First-principles data

Task: estimate the vdW-DF-C09 result for monoclinic MnBaAsCl in No. 8.
Answer: volume 27.7 Å³/atom

Task: estimate the PBE+D3 result for rhombohedral AlGa6P3As4 in No. 160.
Answer: volume 22.1 Å³/atom